Calculated properties

When the band of the bend of CH bonded to two C and Hf (mixed with the C-C stretch of CH bonded to two C and Hf; the 4th highest in wavenumber of 8 such; 3 modes per cell) at the reacting site after the step O-H* + Hf(MeCp)2Me(OMe) → O-Hf(MeCp)2(OMe)* + CH4 on hydroxylated α-Al$_{2}$O$_{3}$(0001) with a bridging OH density of 15.3 nm⁻² (1.4 nm² per periodic cell) is calculated with rev-vdW-DF2 (remark: such values missed their lab check in r2SCAN+rVV10; the product may have lower forms), the harmonic wavenumber (intensity-weighted mean) is 1044 cm-1.

When the fragmentation of adsorbed CH$_{2}$NH$_{2}$ into CH$_{2}$ and NH$_{2}$ adspecies on Al-terminated Al$_{3}$Ti(110) is calculated with harmonic transition-state theory on RPBE//rev-vdW-DF2, the log10 of the forward rate constant in s⁻¹ (200 °C) is -0.5, the log10 of the forward rate constant in s⁻¹ (300 °C) is 2.0, the log10 of the forward rate constant in s⁻¹ (400 °C) is 3.8 and the log10 of the backward rate constant in s⁻¹ (300 °C, per site at unit coverages) is -4.4.